Simulation summary

We ran PBE+D4 on tetragonal CuAgCl2 (P-4m2, No. 115) (P = 4 GPa) and found that its volume is 20.1 Å³ per atom. When rhombohedral Hg2AsF (R3m, No. 160) is calculated with PBE+D3(BJ), the volume is 25.2 Å³ per atom.